Calculated properties

| Formula | Space group | System | Functional | Remark | Surface energy σ [J/m2] |
|---|---|---|---|---|---|
| aluminum fluoride (Al3F11) | I4_1/amd | (114) surface | r²SCAN | may be polar | 0.96 |
| WCoB | Pnma | (210) surface, no spin | r²SCAN | - | 3.41 |
| Ti3Au4N2 | P-3m1 | (01-13) surface | GGA-PBEsol | - | 1.28 |
| intermetallic TaGaAl2 | I4/mmm | (001) surface | r²SCAN | - | 1.99 |
| La3CBi | Cmmm | (130) surface | r²SCAN | - | 0.64 |
| strontium zinc oxide (SrZnO2) | Pnma | (102) surface | r2SCAN+rVV10 | - | 1.35 |
| intermetallic Ni4OsPt10Zn | P4/mmm | (101) surface | r²SCAN | - | 1.80 |
| zirconium tungsten molybdenum silicide (Zr4W3Mo3Si2) | P-6m2 | (10-12) surface | r²SCAN | - | 2.58 |
| cadmium zinc niobium oxide (Cd3ZnNb4O14) | C2 | (10-1) surface | GGA-PBEsol | may be polar | 0.94 |
| TaWCoPb | I4/mmm | (001) surface | r²SCAN | - | 0.10 |
| CaPd2B | P6222 | (20-21) surface | r²SCAN | - | 1.33 |
| calcium lanthanum germanide (CaLaGe3) | Cmcm | (131) surface | r²SCAN | - | 0.68 |
| magnesium platinum silicide (Mg2Pt4Si) | P4/mmm | (112) surface | r²SCAN | - | 1.46 |
| Ti9O2N4 | P-3c1 | (11-21) surface | r²SCAN | - | 2.47 |
| CuCrO4 | Pnma | (021) surface | r2SCAN+U+rVV10 | - | 0.58 |
| Mo3NiGe3Si | R3 | (0001) surface, no spin | r²SCAN | - | 1.78 |